Calculated properties

[optB88-vdW//r2SCAN+rVV10] clean Cu(111), (cyclopentadienyl)trimethoxohafnium adsorbed on a full inhibitor layer of acetylacetone (enol) (bound by Hacac → C5H7O2* + ½ H2; 2.7 per nm²), supercell area of 1.48 nm² (remark: not checked against measurements; the inhibitors move aside, over an unknown barrier): adsorption energy of the intact molecule, negative when bound = -0.82 eV
[ωB97M-V//r2SCAN+rVV10] bare amorphous HfO2, reaction Ru(tmm)(CO)3 → Ru(tmm)(CO)2* + CO (Ru(tmm)(CO)3 = tricarbonyl(trimethylenemethane)ruthenium), 1.19 nm² cell (remark: r2SCAN+rVV10 missed its lab check on barriers; one patch of a glass that a learned potential made): ΔE‡ relative to the separated reactants = 0.15 eV
[r2SCAN+rVV10] clean TiN (100) facet, reaction [C12H28NSi]* + Ru(EtCp)2 → EtCp* + [C12H28NSi]Ru(EtCp)* (Ru(EtCp)2 = bis(ethylcyclopentadienyl)ruthenium) at a full inhibitor layer of (dimethylamino)dimethyl(octyl)silane (bound by SiMe2(nOct)(NMe2) → SiC12H28N* + ½ H2; 1.1 per nm²), supercell area of 1.78 nm² (remark: not checked against measurements; from a constrained structure, not a true saddle): ΔE‡ relative to the separated reactants = 4.82 eV
[transition-state theory on optB88-vdW//r2SCAN+rVV10] clean (001) surface of C54-TiSi2, reaction C3H9Si* → CH3* + C2H6Si* at a full inhibitor layer of (dimethylamino)trimethylsilane (bound by SiMe3(NMe2) → SiC3H9* + C2H6N*; 1.3 per nm²), supercell area of 1.57 nm² (remark: r2SCAN+rVV10 missed its lab check on layers' densities and losses; faster ways of decomposing weren't searched; the product can fall back, so it assumes a further step that takes 1 s; the products may lie far above their lowest places; the slab has a lower form; with estimated vibrations): log10(r_net / s⁻¹) per site at 150 °C, competing reactions neglected = -5.7, log10(r_net / s⁻¹) per site at 250 °C, competing reactions neglected = -4.6, log10(r_net / s⁻¹) per site at 350 °C, competing reactions neglected = -3.8, log10(r_net / s⁻¹) per site at 450 °C, competing reactions neglected = -3.3